r²SCAN predicts that WRe2B3 in P-62m has a density of 15.03 g/cm³, a cohesive energy of 7.12 eV/atom and a states at Fermi level of 0.395 per eV per atom.
r²SCAN+rVV10 gives LiCaBi in P-62m a density of 5.42 g/cm³ and a cohesive energy of 3.09 eV/atom.
r²SCAN predicts that Fe2BeB2 in P4/mbm has a density of 6.04 g/cm³, a cohesive energy of 5.41 eV/atom and a states at Fermi level of 0.255 per eV per atom.
r²SCAN predicts that AlVO4 in Cmcm has a density of 3.65 g/cm³, an energy above competing phases of 21 meV/atom and a cohesive energy of 6.11 eV/atom.
rev-vdW-DF2 predicts that Lu2H2TeSe in Pmc21 has a density of 9.22 g/cm³ and an energy above competing phases of 19 meV/atom.
r²SCAN gives Ba3MnGe in P4/nmm a density of 3.99 g/cm³, a cohesive energy of 2.94 eV/atom and a states at Fermi level of 0.691 per eV per atom.
r²SCAN predicts that WRh2Zn in Fm-3m has a density of 13.23 g/cm³, a cohesive energy of 5.19 eV/atom and a states at Fermi level of 1.09 per eV per atom.
r²SCAN predicts that BaMnSb2 in I4/mmm has a density of 5.84 g/cm³, a cohesive energy of 3.40 eV/atom and a states at Fermi level of 0.135 per eV per atom.
PBE predicts that Hf3Rh2IrBi3 in I-4m2 has a density of 12.94 g/cm³, a cohesive energy of 5.68 eV/atom and a states at Fermi level of 0.008 per eV per atom.
r²SCAN+U gives Ra2NiPoO6 in R-3m a density of 8.79 g/cm³.
r²SCAN+U gives TlFeF6 in R-3 a density of 5.59 g/cm³.
r²SCAN gives GdCoGe3 in I4mm a density of 8.19 g/cm³, an energy above competing phases of 6 meV/atom, a cohesive energy of 4.56 eV/atom and a states at Fermi level of 0.31 per eV per atom.
r²SCAN gives La3Tl in Pm-3m (NM calculation) a density of 7.92 g/cm³, a cohesive energy of 3.78 eV/atom and a states at Fermi level of 1.65 per eV per atom.
r²SCAN+U+rVV10 gives CoWCl5 in Cmme a density of 3.83 g/cm³ and an energy above competing phases of 77 meV/atom.
r²SCAN+rVV10 predicts that CoTeO4 in Pnc2 has a density of 6.36 g/cm³, an energy above competing phases of 57 meV/atom and a cohesive energy of 4.32 eV/atom.
r²SCAN predicts that Sc4CoC2O in P63/mmc (no spin) has a density of 4.34 g/cm³, a cohesive energy of 5.98 eV/atom and a states at Fermi level of 0.263 per eV per atom.
r²SCAN+U gives FeTcF7 in Cm a density of 3.86 g/cm³.
r²SCAN gives Hf2Ti2Cu3 in P6/mmm a density of 9.77 g/cm³, an energy above competing phases of 46 meV/atom, a cohesive energy of 4.93 eV/atom and a states at Fermi level of 1.15 per eV per atom.
r²SCAN predicts that LiAgAl2Se4 in I-4 has a density of 4.21 g/cm³, an energy above competing phases of -2 meV/atom and a cohesive energy of 3.72 eV/atom.
PBE gives LaGdSc2O6 in Pmc2_1 a density of 6.09 g/cm³, an energy above competing phases of 13 meV/atom and a cohesive energy of 6.99 eV/atom.
r²SCAN+rVV10 predicts that TaSeS in P6_3mc has a density of 7.76 g/cm³ and an energy above competing phases of -3 meV/atom.
r²SCAN gives CoRh in P-6m2 a density of 10.67 g/cm³, a cohesive energy of 5.07 eV/atom and a states at Fermi level of 0.78 per eV per atom.
r²SCAN+rVV10 predicts that Na2BaBi2O5 in P1 has a density of 6.70 g/cm³, an energy above competing phases of 50 meV/atom and a cohesive energy of 4.17 eV/atom.
r²SCAN+U predicts that NaNi2SbO6 in R3 has a density of 5.62 g/cm³ and an energy above competing phases of 100 meV/atom.